First-principles data

rev-vdW-DF2 gives CH2CHCH adsorbed on Si-terminated IrSi(011) (axes b < a < c) precovered with 15.3 Si per nm² (1.57 nm² cell) (remark: the surface itself rearranges; an adsorbed state may be short-lived; the layer is metastable) a Bader charge on the adsorbate (net) of -1.29 e, a ΔΦ_ads of -0.31 eV and a maximum harmonic vibrational wavenumber of the adsorbate of 3012 1/cm.
rev-vdW-DF2 predicts that Zr(cyclo[C(CH2)CHCHCHCH])(CH3O)(MeCp)(CH3) adsorbed on Al-terminated D023-ZrAl3(110) has a Bader charge on the adsorbate (net) of -0.97 e, an adsorption-induced work function change at a coverage of one adsorbate per 2.45 nm² of -0.66 eV and a maximum harmonic vibrational wavenumber of the adsorbate of 3149 1/cm.
rev-vdW-DF2 predicts that CHC(C)CC adsorbed on the Al/Ru-terminated RuAl(110) surface has a Bader charge on the adsorbate (net) of -2.23 e, an adsorption-induced work function change at a coverage of one adsorbate per 1.01 nm² of 0.15 eV and a maximum harmonic vibrational wavenumber of the adsorbate of 2976 1/cm.
rev-vdW-DF2 gives the oxygen adatom on the (111) face of iridium with a pre-existing C5H5 adlayer of 1.2 rings per nm² (in-plane cell area 1.61 nm²) a Bader charge on the adsorbate (net) of -0.80 e, a ΔΦ_ads of 0.02 eV and a maximum harmonic vibrational wavenumber of the adsorbate of 487 1/cm.
rev-vdW-DF2 predicts that NiCl2 on the Ni/Si-terminated (111) surface of NiSi at an initial N(CH3)2 coverage of 3.5 nm⁻² (in-plane cell area 1.16 nm²) (remark: the layer rearranges into a higher form than its reference, and a lower one may exist; it may split as it lands) has a Bader charge on the adsorbate (net) of -1.19 e, a ΔΦ_ads of 0.33 eV and a maximum harmonic vibrational wavenumber of the adsorbate of 303 1/cm.
rev-vdW-DF2 predicts that atomic Cl on Al-precovered (12.8 nm⁻²) Al/Ni-terminated NiAl(110) (in-plane cell area 0.94 nm²) (remark: the surface itself rearranges) has a Bader charge on the adsorbate (net) of -0.82 e, a ΔΦ_ads of 0.78 eV and a maximum harmonic vibrational wavenumber of the adsorbate of 317 1/cm.
rev-vdW-DF2 gives SiH3SiH2 on the hfac-covered Rh(211) surface (1.7 hfac nm⁻²) (1.78 nm² cell, hfac: hexafluoroacetylacetonate) (remark: the layer rearranges into a higher form than its reference, and a lower one may exist; an adsorbate has partly split; an adsorbed state may be short-lived; the layer has a lower arrangement that the search missed; the search may have missed a lower arrangement of the layer) a Bader charge on the adsorbate (net) of 1.02 e, a ΔΦ_ads of -0.12 eV and a maximum harmonic vibrational wavenumber of the adsorbate of 2158 1/cm.
rev-vdW-DF2 predicts that SiH3SiH2SiH2 adsorbed on the Cp-precovered, Co/Si-terminated CoSi(100) surface (1.9 Cp/nm²) (in-plane cell area 1.56 nm²) (remark: an adsorbate has partly split) has a Bader charge on the adsorbate (net) of -0.01 e, a ΔΦ_ads of 0.00 eV and a maximum harmonic vibrational wavenumber of the adsorbate of 2104 1/cm.